a-SiO2 surface at a coverage of 4.1 OH/nm², band of the symmetric Si-Cl stretch of Cl bonded to Si (one mode per cell) at the reacting site before the step O-SiHCl2* + H2O → O-SiHCl(OH)* + HCl (earlier: SiHCl3 binds at O-H and loses Cl as HCl), 1.5 nm² cell
functional: r²SCAN+rVV10
remark: one small patch, and a learned potential made the glass
mean length of the stretching bonds: 2.051 Å
Cartesian force constant between the bond's two atoms (along the bond): 14.2 eV/Å²

adsorbed SiBr4 on a bare monoclinic HfO2 (-111) surface, coverage 0.76 per nm², intact
functional: RPBE-D3//r²SCAN+rVV10
remark: not checked against measurements; at best metastable, as a reacted form is lower in r2SCAN+rVV10; a bond of the surface opens
adsorption energy (negative if bound): -0.80 eV

mono-Cl-terminated Si(100)-(2×1) (one Cl bonded to each dimer atom), etch step (*Si)2(*SiCl)SiCl + Cl(g) → (*Si)(*SiCl)SiCl2 + *Si• (Cl• breaking the Si-Si back bond; biaxially strained by -2%), 1.14 nm² cell
functional: RPBE//r²SCAN+rVV10
remark: not checked against measurements; its electronic state is in doubt; the radical is already chemically bound; without the halogen atom's spin-orbit coupling
adsorption energy before reaction (negative if bound): -0.76 eV

Co atom dissolved interstitially in amorphous AlN, charge -1, Fermi level at mid-gap, mean over cells' lowest sites
functional: r²SCAN
remark: not checked against measurements; a learned potential made the glass
solution energy (against bulk Co): 2.55 eV
solution energy (against a free Co atom): -2.07 eV

alpha-Al2O3, complex of a Cl dopant on an O site and a Zr dopant on an Al site (ClO–ZrAl), charge 0, spin 1, about C1 symmetry, nucleus: O with 3 Al at 1.82 to 1.95 Å and 1 Zr at 2.31 Å, 2.31 Å from the atom with the most spin
functional: HSE
remark: the ground state is unsure; the sign means little, as η is near 1
quadrupole coupling eQVzz/h of ¹⁷O: 2.76 MHz
field-gradient asymmetry η: 0.91

In-Zn-O in the amorphous phase (In:Zn at. ratio 1:1), Zn atom (with a share of the trapped electrons; neighbours O at 1.92 and 2.06 Å; nearest metal Zn at 2.54 Å; 2.66 Å from the defect) at an O vacancy holding one H (charge -1; as H on metal; the missing O was bonded to 1 In and 3 Zn; nearest metals Zn at 2.2 Å, Zn at 2.2 Å, Zn at 2.2 Å, In at 2.3 Å and Zn at 2.7 Å)
functional: r²SCAN
remark: a learned potential made the glass; it may ionize in a larger cell; metals trap two of the electrons, and in HSE06 such forms are almost never as stable as charge +1
gain of s electrons in the atom's sphere (relative to the same atom without the defect): 0.15

anatase TiO2(001) hydroxylated to 4.7 terminal OH groups/nm², Mo atom (bonded to O and 4 Cl, and to O of the surface) of intact adsorbed MoOCl4, coverage 0.78 per nm²
functional: PBEsol ΔSCF on r²SCAN+rVV10 geometries
remark: its lab check passed, but had no case like this; the real surface's full reconstruction is left out; its calibration, in a metal, may not carry over; less sure, as electrons probably drifted into a level that the hole pulls down; functionals disagree widely; less sure for a transition metal in a compound
core-level Mo 3d5/2 binding energy (from the vacuum level of the adsorbate-free surface, calibrated to one measured line): 238.16 eV

initially bare Ru(10-10), after adsorbing 8.7 S per nm², reaction 1/2 S2(g) → S(surface), 0.92 nm² cell
functional: r²SCAN+rVV10
remark: this method missed its lab check; r2SCAN+rVV10's magnetism here may be an artefact
mean reaction energy (from zero up to this coverage): -3.45 eV
mean reaction energy (from 6.5 per nm² up to this coverage): -3.19 eV

bare Cu(111), surface Cu atom (bonded to 8 Cu, and to C and Al of the adsorbate; 0.1 Å above the adsorbate-free surface's top heavy atom) beside the adsorbed product of the step AlMe* → Al* + Me* (earlier: AlMe3 monomer dissociates at its bond to Me, then the fragment gives Me to the face), coverage 1.14 per nm²
functional: r²SCAN+rVV10
remark: the product may have lower forms
shortest bond length Cu-Cu: 2.48 Å
longest bond length Cu-Cu: 2.59 Å
bond length Cu-C (to the adsorbate): 2.24 Å
bond length Cu-Al (to the adsorbate): 2.54 Å